With r2SCAN on r2SCAN+rVV10 geometries, we obtain for a P-3m1 hexagonal La2O3 (10-10) film, free-standing, 4 cation layers (3.9 × 3.9 × 6.1 Å cell setting, 2×1 lateral supercell, uptake of 2 HF per 48 Å² of each surface) (remark: not checked against measurements; sensitive to the arrangement of H) a magnitude of the difference between its faces' vacuum levels of 0.01 eV.